DFT results

[GGA-PBEsol] MgY5Sc4 (P4/mmm), (110) surface, 9.7 Å film: electron work function = 2.97 eV
[GGA-PBEsol] La1 Te3 Zr1 (C2/m, #12) (remark: without LO-TO splitting): highest Γ-point phonon frequency = 208 1/cm
[HSE06] Au1 C2 Na1 (P4/mmm, #123): lattice parameter a = 3.794 angstrom, cell parameter along the c axis = 5.209 angstrom, density ρ = 5.404 g/cm3, average distance from each atom to its closest neighbor = 1.802 angstrom, average nearest-neighbor distance around Au (CN = 2) = 1.987 angstrom
[GGA-PBEsol] Ni2 Pt2 Rh1 (C2/m, #12): theoretical electronic band gap = 0.00 eV